DFT results

According to HSE06, Co2Ag2CuIr (C2/m, monoclinic) (remark: doubtful: it includes the strain energy of another functional's geometry) has a ΔH_f of 0.21 eV atom⁻¹. According to r2SCAN, Mg2In3MnS8 (R-3m, rhombohedral) has an electronic DOS in a window of about ±0.4 eV centered on the Fermi energy of 0.145 states/eV per atom, an electron spin polarization in an energy window around E_F of 99.65 % and a maximum local spin moment of 3.977 μ_B. At the BEEF-vdW level, Zr2S2SeTe (P2_1/m, monoclinic) shows a reflectance at 589 nm of 42.86 %, an index of refraction n for 589 nm light of 2.708, an extinction coefficient at 589 nm of 2.282, an index of refraction n for 193 nm light of 1.515 and an extinction coefficient at 193 nm of 1.802. According to PBE, Fe2V3CGe3 (P63/mcm) has a volume per atom of 12.3 A^3/atom. At the HSE06 level, LiIn5S4Se4 (P-42m, tetragonal) (+2% [110] uniaxial strain) shows a theoretical min. direct gap of 2.059 eV. According to PBEsol, CmO2 (Fm-3m) (-0.5% biaxial strain in the (111) plane) has a maximum local spin moment of 6.038 μ_B, a strain energy of 0.487 meV per atom and a mean in-plane stress (negative in compression) of -1.062 GPa. At the r2SCAN level, CrCu2ZnN (P4/mmm, tetragonal) (remark: doubtful) shows an orbital magnetic moment μ_L of the most magnetic species of -0.016 μ_B. According to rev-vdW-DF2, NiSb4Te7 (P-3m1, trigonal) has a volume per atom of 29.7 A^3/atom.